Ag1 In2 Ni2, film with its surfaces parallel to the (0001) planes, thickness t ≈ 10 Å (ordered-cell indices), Bi substitution at the outermost In sites by HSEsol+SOC -> calculated VBM–CBM gap 0.00 eV
Sr3Au2Sn in P4/mmm by r²SCAN+SOC -> calculated VBM–CBM gap 0.00 eV
As1 S1 Sc2 in R-3m by HSE06 hybrid DFT -> calculated VBM–CBM gap 0.00 eV
VIr3 in Pm-3m, (311) surface, 4.6 Å film by HSE12s -> calculated VBM–CBM gap 0.00 eV
(100)-oriented Al1 Pd2 Sr1 surface in Pmmn, 8.6-Å-thick slab by r2SCAN meta-GGA -> calculated VBM–CBM gap 0.00 eV
B3 N6 Na1 Pb1 Sr3 in R-3m by WC -> calculated VBM–CBM gap 1.64 eV
In2 Te5 in C2/m, freestanding sheet, 1L by DFT-LDA -> calculated VBM–CBM gap 1.08 eV
Au3 K1 Na2 P2 in R-3m by DFT (PBEsol) -> calculated VBM–CBM gap 0.21 eV
Hg2 Se3 Sn4 Te3 in Pm by DFT (PBEsol) -> calculated VBM–CBM gap 0.34 eV
(101)-oriented In1 S4 Sc8 surface in I4/m, 10.3-Å-thick slab by HSE06 hybrid DFT -> calculated VBM–CBM gap 0.00 eV
Rb2PdO2 in Cmc21, (010) surface, 22.3 Å film by HSE06 hybrid DFT -> calculated VBM–CBM gap 1.10 eV
Cl1 Cs2 H1 O1, film with its surfaces parallel to the (010) planes, thickness t ≈ 9 Å (ordered-cell indices), Tl substitution at the outermost Cs sites by HISS -> calculated VBM–CBM gap 4.98 eV
(100)-oriented B2 La3 N4 surface in Immm, 3.6-Å-thick slab by HSEsol+SOC -> calculated VBM–CBM gap 0.00 eV
In3Ga2AsNSb3 in P1 by DFT (PBEsol) -> calculated VBM–CBM gap 0.00 eV
(010)-oriented Ag1 Ca1 La1 Te3 surface in P2₁/m, 6.5-Å-thick slab by DFT (PBEsol) -> calculated VBM–CBM gap 0.72 eV
LiTl2GaF6 in P-3m1, (11-20) surface, 11.7 Å film by HSEsol -> calculated VBM–CBM gap 6.03 eV